First-principles data

Formula; Functional; Length of the Al-O bond to the dissociating ligand before dissociation [Å]; Total Wiberg-Mayer bond order to the dissociating ligand; Relaxed force constant of the bond that breaks [N/m]; net charge on the dissociating ligand in the undissociated reactant from Bader analysis [e]; Electronic bond dissociation energy without fragment relaxation [kJ/mol]
gas-phase reaction AlMe(OMe)2 → AlMe(OMe) + OMe; PBE0-D3(BJ); 1.690; 0.78; 388; -0.85; 471